## Au(100)|MgO|NiO|MgO at −1% strain
Our DFT code (r2SCAN) results
work function: 3.44 eV
ordering energy: 142 meV
film's stress: 0.445 N/m
work of separation: 0.642 J/m²

## NiO/NiO/MnO/Ag(100) under 0.7% tensile strain
VASP (PBE+U) results
work function: 4.12 eV
ordering energy: 46.5 meV
work of separation: 0.467 J/m²

## Pd(100)|NiO|NiO|MgO at +0.4% strain
PBE+U results
work function: 3.57 eV
ordering energy: 87.7 meV
work of separation: 0.824 J/m²

## MgO/NiO/MgO/Pt(100) at +1.5% strain
VASP (PBE+U) results
work function: 3.43 eV
ordering energy: 66.3 meV
work of separation: 0.693 J/m²

## NiO/NiO/Ag(100) under 0.5% compressive strain
Our DFT code (PBE) results
work function: 4.17 eV
ordering energy: 116 meV
film's stress: 2.89 N/m
work of separation: 0.798 J/m²